Computed values

formula, space group, functional, remark, average electron effective mass [m0]
SrCaPd2O6, Amm2, TASK, doubtful, 1.29
FrAgHgS2, I-4m2, PBEsol, doubtful: the gap is so narrow that the bands may be inverted, 0.09
Cs3KAu2P2, Pm, vdW-DF, -, 0.38
Be3Zn3SeTe5, P3m1, PBEsol, -, 0.18
Na2LiRhH6, Fm-3m, LDA, -, 0.71
CaH4O2BrCl, Cm, PBEsol, -, 0.45
Cs2S2O5, P1, PBEsol, doubtful, 3.08
Ca3PBrI2, Pm, LDA, -, 0.36